First-principles data

r²SCAN+rVV10 with HSE06 band edges predicts that interstitial H in MgCdZn2Te4 (I-42m) (in the growth that favours it most) has an energy of formation for net charge +1 with the electron chemical potential at the VBM of 1.01 eV and an energy of formation for net charge -1 with the electron chemical potential at the VBM of 3.09 eV.
HSE06 predicts that the (0001) surface of HgP2 (R3m) (ending in P over P and Hg, from the bulk band edges) has an electron affinity χ of 4.6 eV.
r2SCAN predicts that the (101) facet of Au2 O3 (#43) (terminated by AuO over O, from the bulk band edges) has an ionization potential of 6.3 eV.
r2SCAN predicts that N on O's site next to Zr on Sc's site in cubic Sc2O3 (Ia-3) (remark: N_O–Zr_Sc(+5) has rearranged away from the named sites; N_O–Zr_Sc(+5) may not be converged) has a (+5/+3) transition level above the valence band of 0.23 eV.
r²SCAN+rVV10 with HSE06 band edges predicts that a Mg self-interstitial (Mg$_{\mathrm{i}}$) in Mg3 Se1 Te2 (#9) (remark: further charges may be stable) has an unpaired-spin count for q = +2 of 0.00, an unpaired-spin count for q = +1 of 1 and an unpaired-spin count for q = 0 of 0.00.
HSE06 gives the (011) facet of Bi1 F3 (#62) (terminated by F over Bi, from the bulk band edges) an ionization potential of 8.2 eV.
r²SCAN+rVV10 gives Ru2 Y3 (#139) a relaxation strain of the exfoliated layer of -0.6 %, a stacking period per layer in the parent crystal of 9.65 Å and a shortest distance between atoms in adjacent layers of 3.88 Å.
r2SCAN gives the (101) facet of Cu3 Fe1 S4 (#121) (terminated by a half layer of Cu over S, Cu, S and Fe) a workfunction of 5.9 eV.
r2SCAN gives the (11-21) surface of ZrRhSn (P-62m) (ending in 2 Rh over 2 Zr) a workfunction of 4.1 eV.
HSE06 predicts that the (001) surface of K2MoO4 (C2/m) (ending in 2 O over KMo, from the bulk band edges) has an ionization potential of 8.0 eV.
DD-RSH-CAM gives Mg on Al's site in AlV3O9 (C2/c) a (+1/0) donor level above the valence band of 1.37 eV, a (+1/0) donor level below the conduction band of 4.39 eV, a (0/-1) acceptor level above the valence band of 2.25 eV and a (0/-1) acceptor level below the conduction band of 3.50 eV.
r²SCAN+rVV10 with HSE06 band edges gives a Ba vacancy defect (Vac$_{\mathrm{Ba}}$) in Ba1 Sc2 Te4 (#62) a (0/-1) acceptor level above the valence band of 0.02 eV, a (0/-1) acceptor level below the conduction band of 1.02 eV, a (-1/-2) double acceptor level above the valence band of 0.08 eV and a (-1/-2) double acceptor level below the conduction band of 0.96 eV.